Simulation summary

When monoclinic NbPtS4 (space group C2/m) (at a pressure of 1 GPa) is calculated with DFT-LDA, the electronic density of states near the Fermi level (within about 0.2 eV) is 0.613 states/eV per atom. We ran rev-vdW-DF2 on orthorhombic Sr2Zr2Se3Te3 (space group Amm2) and found that its mean atomic volume is 30 A^3/atom. We ran PET-OMat-S (machine-learned potential) on TiCrN2 (space group P-3m1) (-0.5% biaxial strain in the (0001) plane) and found that its strain-induced change in total energy is 0.610 meV/atom and its average in-plane normal stress (+ tensile, − compressive) is -2.137 GPa. We ran DFT (PBE) on monoclinic InAlAsBi (space group Pm) (lattice parameters set to InAlAsSb values) (remark: without LO-TO splitting) and found that its top zone-centre optical mode is 323 cm-1.